Simulation summary

We ran r2SCAN meta-GGA on the vacancy-hydrogen pair (V_Si–H_i) in α-quartz SiO2 (minimum-energy configuration at every charge state) (remark: depends on the cell's size; not checked against measurements) and found that its pressure derivative of the (+1/0) level position above the valence-band maximum is 15 meV/GPa and its pressure coefficient of the energy separation from the (+1/0) level up to the CBM is 78 meV/GPa.
We ran DD-r²SCAN on substitutional zinc on the aluminum site in rhombohedral LaAlO3 (minimum-energy configuration at every charge state) (remark: rough, as the host's stress is far from linear; not checked against measurements) and found that its pressure derivative of the (+1/0) level position above the valence-band maximum is 10 meV/GPa and its pressure coefficient of the energy separation from the (+1/0) level up to the CBM is -19 meV/GPa.